Computed values

ordered PbSe0.25Te0.75 (space group Cmmm, No. 65) was studied in DFT-LDA, where its formation energy equals -0.4 eV/atom.
In4BP5 (space group R3m) was studied in DFT (PBEsol), where its lowest optical phonon at the zone centre (negative if imaginary) equals 38.83 cm⁻¹.
ScRuNiIn (space group F-43m, No. 216) was studied in BLYP, where its volume equals 17 Å³/atom.
Within hybrid DFT (HSE06), Ta5MoN6 (space group P-6, No. 174) is found to have a calculated band gap of 0.0 eV.
Hf2SnS4TeSe (space group Cm, No. 8) (shear strain of +1.12% between the [100] and [010] directions) was studied in rVV10, where its lowest optical phonon at the zone centre (negative if imaginary) equals 37.97 cm⁻¹.
Within BEEF-vdW, Sr2Fe3O5 (space group Cmmm, No. 65) is found to have a volume of 14 Å³/atom.
YbNi4Zn (space group F-43m) was studied in BEEF-vdW (remark: doubtful; 4f moments left out), where its magnetic moment equals 0.1 μB/atom.
Within DFT (PBEsol), RbKCaSnO4 (space group P2/m, No. 10) (+3% biaxial (001) strain at constant perpendicular cell length) is found to have a lowest optical phonon at the zone centre (negative if imaginary) of 61.00 cm⁻¹, a mean electronic relative permittivity of 3.797 and a long-wavelength refractive index (mean over directions) of 1.949.
Within DFT (r2SCAN), BaCaZn2Ge2 (space group P-3m1, No. 164) is found to have a density of states within about 0.2 eV of the Fermi level of 0.165 states/eV per atom.
Within RPA@r2SCAN, LiInRuH6 (space group P312, No. 149) is found to have a formation energy of 0.0 eV/atom.
Within DFT (r2SCAN), BaPd2Al (space group P63/mmc, No. 194) is found to have a resistivity at 300 K of 22 μΩ cm.
Within RS-DDH, In2BiSbS6 (space group Pmn21, No. 31) (biaxially strained by +1.5% in the (100) plane) is found to have a calculated smallest direct gap of 2.596 eV.
ZrZnIn2 (space group P4/mmm, No. 123) was studied in hybrid DFT (HSE06), where its volume equals 20 Å³/atom.
AlScCu2O2Te2 (space group P4mm, No. 99) was studied in AM05+U, where its density of states within about 0.2 eV of the Fermi level equals 0.237 states/eV per atom.
Within DFT (r2SCAN), Ca4H6BrCl (space group C2/m, No. 12) (biaxially strained by +0.75% in the (010) plane) is found to have a volume of 15 Å³/atom.
Within r2SCAN+rVV10, FeGa2O4 (space group P-3m1, No. 164) is found to have an elastic constant C13 of 85.64 GPa, an elastic constant C33 of 97.40 GPa, an elastic constant C44 of 35.13 GPa, a largest spin moment on one atom of 3.718 μB and a Poisson's ratio (Hill average) of 0.331.